At the PBEsol level, Y2Sc3N5 [C2/m, no. 12] (uniaxial strain ∥ [100]: -0.8%) shows a longest distance from N to its first shell of neighbours of 2.399 Å and a mean transverse strain of 0.165 %.